Simulation summary

Formula & System & Method & Remark & Peak cross-section of the O K-edge absorption (1st of 5 peaks) [Mb] & Peak cross-section of the O K-edge absorption (2nd of 5 peaks) [Mb] & Peak cross-section of the O K-edge absorption (3rd of 5 peaks) [Mb] & Peak cross-section of the O K-edge absorption (4th of 5 peaks) [Mb] & Peak cross-section of the O K-edge absorption (5th of 5 peaks) [Mb] \\
\hline
reduced-density amorphous InGaZnO$_4$ (ρ = 5.53 g cm⁻³) & O atom (neighbours Ga at 2.00 Å (which has 5 O), In at 2.11 Å (4 O), Zn at 2.14 Å (4 O), In at 2.26 Å (5 O); 2.76 Å from the defect) at an O vacancy (charge +2; the missing O was bonded to 2 In, 1 Ga and 1 Zn; nearest metals Ga at 2.0 Å, Zn at 2.0 Å, In at 2.2 Å, In at 2.7 Å and In at 2.8 Å), spectrum broadened by 1 eV, photon energies calibrated using the experimental ZnO peak & r2SCAN with a full core hole & not checked against measurements; a learned potential made the glass & 0.82 & 0.88 & 0.79 & 0.72 & 0.46 \\